## Ba2Sr3In5Sn [P-6m2], neutral Sr vacancy (14-fold site), 33-atom cell, from the pure elements
N12 results
remark: doubtful: it includes the strain energy of another functional's geometry
formation energy: 1.6 eV

## CsK2Br3 [Immm], V_{Br}[0] (site 2 of 2), 30 atoms per supercell, pure elements as reference
PET-OMat-S (machine-learned potential) results
formation energy: 3.6 eV

## Th2Ge [I4/mcm], (101) surface, 9.3 Å film
r²SCAN results
surface energy per unit area: 1.3 J/m^2

## VPd2, (100) slab, thickness t ≈ 12 Å
HSE results
vacuum work function: 4.2 eV

## La5Ru2Ga [Fmmm], Y substituting for La (site 1 of 3), 1 in 20
rev-vdW-DF2 results
remark: doubtful: it includes the strain energy of another functional's geometry
ΔE_sub: -0.3 eV

## Ti2Ir6B [P4/mmm], Ru substituting for Ir (13-fold site), 1 in 24
GGA-PBEsol results
electronic density of states near the Fermi level (within about 0.4 eV): 0.363 states/eV per atom

## HfZrMoIr [F-43m], (110)-oriented surface, 4.6 Å thick
PBEsol+DMFT results
largest screened d-shell local moment in the paramagnetic phase: 0.341 Bohr magnetons
maximum instantaneous local moment of a d shell: 1.833 Bohr magnetons
quasiparticle mass enhancement: 1.139

## Na2CdTiO4 [I-4], (100)-oriented surface, 5.1 Å thick
HSE results
average nearest-neighbor distance: 1.936 Å
geometric slab thickness excluding atomic radii: 3.441 Å
shortest nearest-neighbor distance: 1.779 Å